Computed values

Within HISS, TiTaAgAl (Pmmm) is found to have a near-Fermi-level density of states (DOS, window half-width ≈ 0.2 eV) of 0.511 states/eV per atom and a mean carrier speed at the Fermi energy of 5.151 10⁵ m/s. Within rVV10, monoclinic Ni2BiPTe2 (#6) is found to have a near-Fermi-level density of states (DOS, window half-width ≈ 0.4 eV) of 0.535 states/eV per atom, a max. Γ phonon freq. (computed cell) of 292.2 1/cm and a mixing energy relative to NiPTe and NiBiTe in the P3m1 structure of 3.048 meV atom⁻¹. trigonal ordered Mg0.25Cd0.25Zn0.5Se (#156) was studied in PET-OMat-S+D3(BJ) (machine-learned potential) (remark: without LO-TO splitting), where its ω_max(Γ) equals 314 1/cm. tetragonal WZrTa2Ge2 (#107) was studied in r2SCAN meta-GGA, where its lowest q = 0 optical phonon frequency ν_opt (minus sign if imaginary) equals 75.65 1/cm. Within DFT (PBEsol), orthorhombic Al2BAs3 (#44) (+0.5% biaxial strain in the (100) plane) is found to have an a of 3.742 Å, a b of 11.46 Å, a c-axis lattice parameter of 5.487 Å, a ρ of 4.088 g/cm3, a mean distance to the closest neighbouring atom of 2.217 Å and a min. Al–1NN distance of 2.426 Å. Within HISS, Cr2MoRh9 (P-3m1) is found to have a magnetic moment per atom of 0.42 μ_B/atom. orthorhombic WMoIrCo (#47) (on the lattice of WMoIrPt) was studied in PBEsol+SOC, where its magnetic moment per atom equals 0.00 μ_B/atom. tetragonal CaMgZn2Ga (#119) was studied in HSE06 hybrid DFT, where its atomic volume equals 20.9 A^3/atom. tetragonal CdHfSb (#129) was studied in r2SCAN meta-GGA (remark: without LO-TO splitting), where its ω_max(Γ) equals 173 1/cm. rhombohedral Ca2Ni3As (#166) was studied in r2SCAN meta-GGA, where its lowest q = 0 optical phonon frequency ν_opt (minus sign if imaginary) equals 106.7 1/cm. Within B3LYP, monoclinic Ca3Zn2P4 (#12) is found to have a calculated bandgap of 0.27 eV. Within SevenNet-0+D3(BJ) (machine-learned potential), triclinic SeIBr (#1) (remark: doubtful: it relaxed to a cell whose proportions differ from the given one's by over 8%) is found to have a max. Γ phonon freq. (computed cell) of 229.0 1/cm. Within HSE12, cubic Zn2PbO4 (#227) is found to have a calculated minimum direct energy gap of 1.632 eV, a G_Hill of 47.07 GPa, a VRH Young's modulus of 128.8 GPa, a second-order elastic constant C11 of 190.3 GPa, a second-order elastic constant C12 of 148.0 GPa and a second-order elastic constant C44 of 79.76 GPa. Within PET-OMat-S (machine-learned potential), tetragonal AlNiP (#139) is found to have a ΔEf of -0.40 eV/atom. hexagonal Hf4ZnO2S (#187) was studied in HSE06 hybrid DFT, where its calculated bandgap equals 0.00 eV. monoclinic ordered In0.25Ga0.25Al0.5N (#12) (at 8 GPa) was studied in DFT (PBEsol), where its calculated minimum direct energy gap equals 2.339 eV.